bare Co(0001) surface, surface Co atom (bonded to H and 9 Co; level with the adsorbate-free surface's top heavy atom; one of 6 alike) beside reacted GeH4 (split into GeH (on Co) and 3 × H (on Co)), coverage 1.19 × 10¹⁴ cm⁻² by RPBE ΔSCF on r2SCAN+rVV10 geometries (remark: its lab check passed, but had no case like this; other products may be lower; about the mean of a spin-split line) -> Co 2p3/2 core-level shift with respect to the substrate line -0.13 eV
clean CoSi₂(111) with the surface stacking sequence Si/Co/Si, surface Co atom (bonded to 7 Si, and to Si of the adsorbate; 0.5 Å below the adsorbate-free surface's top heavy atom) beside reacted SiH2I2 (split into SiH2 (on Co and Si) and 2 × I (on Co and Si)), coverage 0.91 × 10¹⁴ cm⁻² by r2SCAN ΔSCF on r2SCAN+rVV10 geometries (remark: its lab check passed, but had no case like this; other products may be lower) -> Co 2p3/2 core-level shift with respect to the substrate line 0.01 eV, Co 2p3/2 XPS shift due to initial-state effects, measured from the substrate's own peak 0.14 eV, relaxation contribution to the Co 2p3/2 chemical shift with respect to the substrate peak -0.13 eV